crystalline NbRh on a-HfO2 / r²SCAN with HSE06 band edges (remark: a learned potential made the glass; doubtful) / p-type barrier height: 3.823 eV
Ni3N(0001)/Bi2Se3(0001) interface / r²SCAN+rVV10 with HSE06 band edges (remark: this method failed a lab check: a barrier's change between two metals on one substrate) / p-type barrier height: 0.89 eV
MgF2(110)/SrGeO3(10-1) junction / r²SCAN+rVV10 with HSE06 band edges / barrier height for holes going from MgF2 to SrGeO3: -2.65 eV / barrier height for electrons going from SrGeO3 to MgF2: 1.71 eV
P-3m1 Nd2O2S(01-11) on I41/amd TiO2(112) / r²SCAN+rVV10 with HSE06 band edges (remark: 4f levels left out) / barrier height for holes going from Nd2O2S to TiO2: 1.49 eV / barrier height for electrons going from TiO2 to Nd2O2S: 1.79 eV
Cu2WS4 homobilayer / r²SCAN+rVV10 (remark: this method failed a lab check: work of separation) / work of separation: 0.286 J/m²
PtSe2 monolayer supported on Co(0001) / r²SCAN+rVV10 / ideal work of separation (unrelaxed): 1.504 J/m² / interface distance d: 2.223 Å / work function Φ of the contact: 5.104 eV / shift of the vacuum level caused by the 2D overlayer: -0.113 eV
ZnSe(100) on Sr2Si(001) / r²SCAN+rVV10 / work of separation: 1.29 J/m² / shortest film–substrate distance: 2.37 Å / interface dipole potential: 1.61 eV
Cu(111)/BN(0001) (layered boron nitride structure) / r²SCAN+rVV10 (remark: this method failed its lab check) / work of separation: 0.43 J/m² / work of adhesion (capped at twice the metal surface energy): 0.43 J/m² / angle of contact: 140 ° [observed: Cu on BN (cubic): work of adhesion = 0.127 J/m² (polycrystal, liquid metal, high pressure high temperature contact, from solidified droplets, wetting angle)]
Sc3RuC4/AlP(110) / r²SCAN / γ_int: 0.15 J/m²
crystalline IrNi on a-HfO2 / r²SCAN (remark: a learned potential made the glass) / vacuum work function of the electrode cleaved from the insulator: 5.342 eV / work of separation W_sep without relaxation: 1.514 J/m²
PbZrO3(001)/SnSe(010) [Cmcm] junction / r²SCAN+rVV10 with HSE06 band edges / barrier height for holes going from PbZrO3 to SnSe: -1.83 eV / barrier height for electrons going from SnSe to PbZrO3: 1.21 eV
ScP/Ge(111) / r²SCAN with HSE06 band edges (remark: this method failed its lab check) / n-type barrier height: 0.16 eV / p-type barrier height: 0.49 eV
CdZnTe2(001) [zincblende (100)]/cubic CdSe(100) junction, coincidence cell 3 / r²SCAN+rVV10 with HSE06 band edges (remark: not checked against measurements) / barrier height for holes going from CdZnTe2 to CdSe: 0.73 eV / barrier height for electrons going from CdSe to CdZnTe2: 0.87 eV
ZrIr3 on Ga2AsSb(110) / r²SCAN / γ_int: 0.39 J/m²
BaHf0.5Ti0.5O3/Ba0.5Sr0.5Zr0.5Sn0.5O3 on BaHf0.5Ti0.5O3(001) / a dielectric-dependent hybrid+SOC (remark: this method failed a lab check: barrier for electrons) / barrier height for electrons going from BaHf0.5Ti0.5O3 to Ba0.5Sr0.5Zr0.5Sn0.5O3: 1.907 eV
Zn0.9375Mg0.0625S0.5625Se0.4375/MgSSe (Se content 56.25%) interface, strained to GaAs (001) / HSE06+SOC / barrier height for electrons going from Zn0.9375Mg0.0625S0.5625Se0.4375 to MgS0.4375Se0.5625: 0.374 eV / barrier height for holes going from Zn0.9375Mg0.0625S0.5625Se0.4375 to MgS0.4375Se0.5625: 0.665 eV / calculated E_g(Zn0.9375Mg0.0625S0.5625Se0.4375): 2.685 eV / calculated E_g(MgS0.4375Se0.5625): 3.724 eV
hexagonal YSi2(10-10) on SiC(110) [F-43m] / r²SCAN+rVV10 / shortest film–substrate distance: 1.84 Å / interface dipole potential: -0.47 eV
Nb5N6(0001) on PrHg(111) / r²SCAN+rVV10 / work of separation: 3.00 J/m² / shortest film–substrate distance: 2.57 Å / ΔΦ (Nb5N6 relative to PrHg): 0.77 eV
NbGa3/AlN(000-1) / r²SCAN with HSE06 band edges (remark: this method failed its lab check) / n-type barrier height: 2.18 eV / p-type barrier height: 3.43 eV
BaCu2O2(001)/Gd3BiO3(100) junction / r²SCAN+rVV10 with HSE06 band edges (remark: 4f levels left out) / barrier height for holes going from BaCu2O2 to Gd3BiO3: -2.81 eV / barrier height for electrons going from Gd3BiO3 to BaCu2O2: -0.84 eV
PtTe(0001) on SrO2(001) / r²SCAN+rVV10 (remark: this method failed a lab check: work of separation) / work of separation: 0.52 J/m²
Pt6Si5(001) on MoO3(100) / r²SCAN+rVV10 (remark: this method failed a lab check: work of separation) / work of separation: 1.22 J/m²
AlAs/In0.25Al0.75As0.3125P0.6875 on GaAs(110) / HSE06+SOC / barrier height for electrons going from AlAs to In0.25Al0.75As0.3125P0.6875: -0.034 eV / barrier height for holes going from AlAs to In0.25Al0.75As0.3125P0.6875: 0.136 eV / calculated E_g(AlAs): 1.969 eV / calculated E_g(In0.25Al0.75As0.3125P0.6875): 2.070 eV
CdZnTe2(100) [zincblende (110)] on Bi2S3(100) / r²SCAN+rVV10 / work of separation: 0.24 J/m² / shortest film–substrate distance: 2.68 Å / interface dipole potential: 0.10 eV